Computed values

1. NbWMo3 (I4mm, #107), (100) slab, 7.9 Å film: HSE06 workfunction 3.9 eV
2. Co3RhNi4Cu6 (Pm, #6): PBEsol total magnetic moment per atom 0.5 Bohr magnetons per atom